compound, space group, case, method, remark, result
excess Ni atom in non-crystalline CaMgSi₂O₆, -, "q = +3, average of the lowest-energy sites of the cells", r2SCAN, this method missed its lab check; a learned potential made the glass; charge or spin leaves the guest in some cells, minimum interatomic distance to Ni 1.86 Å
W, Im-3m, "Ni on W's site at the 1/2⟨111⟩ 71° mixed dislocation, Burgers vector 1/2⟨111⟩, line along ⟨111⟩, glide plane (110), one defect per 8.2 Å of line", PBEsol, -, d_NN(Ni) in the bulk 2.71 Å; Löwdin charge of Ni in the bulk 0.48 e
excess Ni atom in non-crystalline SiO₂, -, "q = +1, average of the lowest-energy sites of the cells", r2SCAN, this method missed its lab check; a learned potential made the glass, minimum interatomic distance to Ni 2.03 Å